{"formula": "Pb2Ti3O8", "sg": "P-1", "case": "Sb substituting for Pb, 1 in 4", "xc": "DFT (PBEsol)", "substitution energy [eV]": 1.04}
{"formula": "tetragonal NiCo4", "sg": "I4/m", "xc": "r2SCAN meta-GGA", "elastic constant C13 [GPa]": 184.4, "elastic constant C33 [GPa]": 285.7, "elastic constant C44 [GPa]": 146.0, "largest spin moment on one atom [μB]": 1.942, "Poisson's ratio (Hill average)": 0.322, "longitudinal speed of sound in a polycrystal [km/s]": 6.000}
{"formula": "trigonal Zr2N2Te", "sg": "P-3m1", "case": "V_N^× center, calculated in a cell of 30 atoms", "xc": "DFT-LDA", "density of states within about 0.4 eV of the Fermi level [states/eV per atom]": 0.212}
{"formula": "imiterite (Ag2HgS2)", "sg": "P21/c", "case": "(010) surface, 3.9 Å film", "xc": "DFT (PBEsol)", "surface energy [J/m²]": 0.57}
{"formula": "tetragonal CuCo2Zr3", "sg": "P4/mmm", "case": "(110) slab, t_film = 4.5 Å", "xc": "MACE-MPA-0 (machine-learned potential)", "surface energy [J/m²]": 1.33}
{"formula": "trigonal In6PAs2Sb3", "sg": "P3m1", "case": "N_P center, 1-in-4 replacement", "xc": "DFT (PBEsol)", "substitution energy [eV]": 1.90}
{"formula": "MgLa2O4", "sg": "Cmce", "case": "(110) surface, 10.0 Å film", "xc": "WC", "remark": "doubtful: it includes the strain energy of another functional's geometry", "surface energy [J/m²]": 1.42}
{"formula": "orthorhombic CoIr3Si2", "sg": "Pmc21", "xc": "HSEsol", "net magnetic moment [μB per atom]": 0.17}
{"formula": "orthorhombic CdPb2S3", "sg": "Imm2", "case": "Se_S center (4-fold site), 1-in-15 replacement", "xc": "HSE06 hybrid DFT", "calculated widest gap near the Fermi level [eV]": 1.146, "calculated gap between filled and empty levels [eV]": 1.146}
{"formula": "monoclinic PtLaGe3", "sg": "P2/m", "case": "Al_Ge center (site 2 of 3), 16.7% Al substitution", "xc": "WC", "density of states within about 0.4 eV of the Fermi level [states/eV per atom]": 0.412}
{"formula": "monoclinic In4AlCu3Ni2", "sg": "Cm", "xc": "r2SCAN meta-GGA", "density [g/cm³]": 8.293, "mean distance to the nearest neighbour [Å]": 2.570, "lattice constant a [Å]": 12.55, "lattice constant b [Å]": 4.232, "lattice constant c [Å]": 7.253, "β of the conventional cell [°]": 124.3}
{"formula": "Yb3Pd4", "sg": "R-3", "xc": "DFT-LDA", "density of states within about 0.4 eV of the Fermi level [states/eV per atom]": 0.368}